Calculated properties

crystal	symmetry	theory	net spin moment [μB/atom]
TlPF6Ar2	Fm-3m	DFT (r2SCAN)	0.0